Simulation summary

compound & space group & method & remark & result \\
\hline
Tb6Ni2Ga & Immm & r2SCAN meta-GGA & - & interband ε2 (3 eV) 13; interband ε2 (5 eV) 5.6 \\
V2Co3Ru & Cmmm, #65 & r2SCAN meta-GGA & - & elastic constant (C44) 154 GPa; elastic constant (C55) 172 GPa; elastic constant (C66) 145 GPa \\
Ba2BiMnSe5 & Cmc21, #36 & HSE06 hybrid DFT & - & calculated band gap 0.00 eV \\
GdPt2AlSi & P4/nmm, #129 & r2SCAN meta-GGA & - & states at Fermi level with spin-orbit coupling 0.51 per eV per atom \\
C12H11CdN5O6 & P-1, #2 & r2SCAN+rVV10 & - & electron density of states mass 14 m_e; effective density of conduction states at 300 K 1.3e+21 per cm³; distance to the next conduction band 0.00 eV; hole density of states mass 19 m_e; effective density of valence states at 300 K 2.1e+21 per cm³; distance to the next valence band 0.02 eV \\
zinc-blende GaBi & F-43m & r2SCAN+rVV10 & - & electrons per atom (filled shells, Ga 4s) 1.2; band centre from the Fermi level (filled shells, Ga 4s) -6.59 eV; electrons per atom (filled shells, Ga 4p) 2.0; electrons per atom (filled shells, Bi 6s) 1.6; band centre from the Fermi level (filled shells, Bi 6s) -11.33 eV; electrons per atom (filled shells, Bi 6p) 3.2 \\
NaMgVCl6 & P-31c, #163 & r2SCAN+U & - & mean electron effective mass 6.10 m_e \\
Rb2Ag2GeSe4 & Fddd & r2SCAN+rVV10 shifted to the HSE06 gap & - & calculated onset above band gap 0.29 eV; onset of direct absorption at 10 per μm 2.94 eV; direct absorption at 589 nm 0.00 per μm; efficiency of an ideal solar cell 0.5 μm thick by direct absorption 10.9 % \\
Y3Fe & Cmcm, #63 & r2SCAN meta-GGA & - & elastic constant (C44) 24.2 GPa; elastic constant (C55) 31.5 GPa; elastic constant (C66) 36.1 GPa \\
Ca2SnSbO6 & P21/m, #11 & r2SCAN meta-GGA & - & reflectance (450 nm) 7 %; reflectance (550 nm) 13 %; reflectance (633 nm) 23 %; reflectance (650 nm) 23 % \\
Ca4In3 & R-3, #148 & r2SCAN meta-GGA & metallic, and in good metals electrons carry most of the heat & bulk over shear modulus 1.59; longitudinal sound speed 3.96 km/s; transverse sound speed 2.32 km/s; mean sound speed 2.57 km/s; Debye temperature 247 K; minimum lattice thermal conductivity 0.50 W/(m K) \\
NaCuCrSe3 & P21/m, #11 & r2SCAN meta-GGA & - & mean Bader charge (Na) 0.87 e; mean Bader charge (Cu) 0.39 e; mean Bader charge (Cr) 1.25 e; mean Bader charge (Se) -0.84 e \\
AgCuHgSiS4 & I-4, #82 & r2SCAN meta-GGA & - & distance to the next valence band 0.00 eV \\
Sc3ZnGa2 & P-3m1, #164 & r2SCAN meta-GGA & - & calculated band gap 0.00 eV \\
La3AsO3 & R-3, #148 & r2SCAN meta-GGA & - & nearest neighbours (La–O) 2.39 Å; nearest neighbours (La–As) 3.10 Å \\
Hf4VSn3 & I4/mcm, #140 & r2SCAN meta-GGA & - & formation energy -0.35 eV/atom \\